m-HfO₂, C_O center, charge -1, spin 1/2, on the O site with 4 Hf at a mean 2.20 Å, about C1 symmetry, nucleus: Hf with 6 O at 2.05 to 2.29 Å and 1 C at 2.18 Å, 2.18 Å from the atom with the most spin by HSE06 (remark: this charge is never the stable one; the isotropic part lacks core polarization) → Hf-177 isotropic HFCC 36.3 MHz, axial part (A∥ − A_iso)/2 of the ¹⁷⁷Hf hyperfine tensor 5.32 MHz